| compound | system | theory | distance from the Ag atom to its nearest neighbour, Te (charge -1) [Å] | displacement of the Ag atom from the lattice site (charge -1) [Å] | distance from the Ag atom to its nearest neighbour, Te (charge -2) [Å] | displacement of the Ag atom from the lattice site (charge -2) [Å] |
|---|---|---|---|---|---|---|
| tellurobismuthite (bismuth telluride) | Ag atom occupying a Bi lattice site (Ag_Bi) | r2SCAN+rVV10 | 2.89 | 0.16 | 2.75 | 0.83 |